SnNi5 in Cmmm by rev-vdW-DF2 (remark: doubtful: it includes the strain energy of another functional's geometry) => formation energy -0.10 eV per atom
GaNbY in P4/nmm by LAK (remark: doubtful: it includes the strain energy of another functional's geometry) => formation energy -0.47 eV per atom
In3GaN3Sb in Pmm2 by DFT (LDA) => formation energy -0.07 eV per atom
In2Te3 in R-3c by PET-MAD-S 1.6 (machine-learned potential) => formation energy -0.35 eV per atom; vs experiment: In2Te3 (F-43m): formation enthalpy = -0.408 eV/atom (298 K)